Calculated properties

r2SCAN+U predicts that Mn6OF11 (C2) has an elastic constant C11 of 156 GPa, an elastic constant C12 of 57.1 GPa, an elastic constant C13 of 98.8 GPa, an elastic constant C22 of 202 GPa, an elastic constant C23 of 59.7 GPa and an elastic constant C33 of 156 GPa.
r2SCAN+rVV10 gives AuTeI (P21/c) an elastic constant C44 of 18.5 GPa, an elastic constant C55 of 13.6 GPa, an elastic constant C66 of 5.1 GPa, an elastic constant C15 of -3.2 GPa, an elastic constant C25 of 1.3 GPa and an elastic constant C35 of -6.1 GPa.